Task: estimate the DFT-r2SCAN result for 121Sb Mössbauer spectroscopy of IrSb (P63/mmc, no. 194).
Answer: Sb isomer shift relative to InSb 1.71 mm/s, quadrupole coupling eQV_zz at the Sb site -2.09 mm/s, principal EFG component Vzz at the Sb site 4.77 ×10²¹ V/m² and (Vxx − Vyy)/Vzz at the Sb site 0.00